formula	system	functional	remark	¹¹⁵In hyperfine A-tensor eigenvalue with the smallest absolute value [MHz]	intermediate-magnitude principal value of the ¹¹⁵In hyperfine tensor [MHz]	largest-magnitude principal value of the ¹¹⁵In hyperfine tensor [MHz]
bixbyite In2O3	fluorine–fluorine complex (F_i–F_O), charge +1, spin 1/2, about C1 symmetry, nucleus: In with 6 O at 2.11 to 2.21 Å, 4.52 Å from the atom with the most spin	HSE06	the isotropic part lacks core polarization	-180	-196	-199